HISS predicts that oxygen vacancy (V_O) close to the interface between amorphous HfO2 and amorphous SiO2 (a-HfO2 side of interface 1, d = 0.3 Å) (remark: one site in one model; a metastable level in HSE06; a lower structure may be missing; the same calculation in HSE06 missed its lab check) has a defect level (+2/+1) above EV of a-HfO2 of 4.53 eV.